Calculated properties

According to r2SCAN, MgGaAlTe4 (I-4, No. 82) has a volume of 32.9 Å³ per atom.
At the r2SCAN level, Mn2TaWN4 (Pmmn, No. 59) shows a largest atomic moment of 3.82 μB, a magnetisation of 0.00 T, a size of the spin polarisation at Fermi level of 0.00 % and a lead of parallel spins over the best other order of -74 meV per magnetic atom.
At the r2SCAN level, LaFeOsSi2 (I-4m2, No. 119) shows a mean energy of a set of vacancies of 2.17 eV.
According to r2SCAN+D4, the (110) surface plane of ordered BiCd0.5Zn0.5O2Cl (Pm, No. 6) has a surface energy of 0.55 J/m².
At the HSE06 level, ordered ZnTe0.125Se0.5S0.375 (P3m1, No. 156) shows a calculated band gap of 1.28 eV.
At the r2SCAN level, the (010) surface plane of CaRuAl2 (Cmcm, No. 63) shows a work function of 2.26 eV.
According to r2SCAN, HfMnCo4 (F-43m, No. 216) (elements: metals) has an energy of the cheapest swap of two unlike atoms of 0.68 eV.
At the PBEsol level, the (110) surface plane of Zr2ON2 (Pnma, No. 62) shows an ionization potential of 5.48 eV.
According to r2SCAN+rVV10, the (010) surface of BiHf5Si5BO24 (Imm2) has a surface energy of 1.29 J/m².
At the r2SCAN level, Bi16AuZr15O56 (P1) shows a volume of 14.9 Å³ per atom.
According to r2SCAN, BeGe20Si10N40 (Pm, No. 6) has a formation energy of -0.52 eV per atom.
At the r2SCAN level, Mo16Co15Ga16 (I-43m) shows a formation energy of -0.01 eV per atom.
At the r2SCAN level, Ca2Mo3O8 (P63mc) shows a bulk modulus of 154 GPa.
At the DD-r2SCANH with spin-orbit coupling level, CuBe3AlO5 (P3m1, No. 156) shows an excess of the least direct gap over the band gap by DD-r2SCANH of 0.06 eV.
According to HSE06, NiCu10ZnGe4 (P21/m, No. 11) has a density of 8.54 g/cm³ and an energy above competing phases of 37 meV/atom.
According to r2SCAN, the (001) surface plane of Cu2B2O3I2 (C2, No. 5) (another termination) has a surface energy of 0.23 J/m².
According to r2SCAN, LuZnBe(PO4)F4 (Pmma, No. 51) has a shear modulus of 54 GPa and a Young's modulus of 141 GPa.
According to HSE06, Mg2HgTe3 (Cmc21, No. 36) has a calculated band gap of 2.19 eV.
At the r2SCAN level, the (001) surface plane of Nb6Si5 (Ibam, No. 72) shows an adsorption energy of whole H2O in r2SCAN of -1.04 eV.
According to r2SCAN, Sc3Mn3Al7Si5 (P63/mmc) has a net magnetic moment of 0.00 μB per atom.
According to r2SCAN, Mg2Zn (P63/mmc, No. 194) has a density of 3.24 g/cm³, an energy above competing phases of 93 meV/atom, a cohesive energy of 1.62 eV/atom and a states at Fermi level of 0.34 per eV per atom.
According to r2SCAN, Re5CN (P-3m1, No. 164) (rich: N) has a surface energy of the lowest termination of the easiest face at the N-rich limit of 1.52 J/m² and a work function of the lowest termination of the easiest face at the N-rich limit of 5.81 eV.
At the r2SCAN level, NiZn3 (P63cm, No. 185) shows a net magnetic moment of 0.00 μB per atom.
At the r2SCAN level, LiHgAl3Si3O12 (P-1, No. 2) shows a shear modulus of 37 GPa and a Young's modulus of 93 GPa.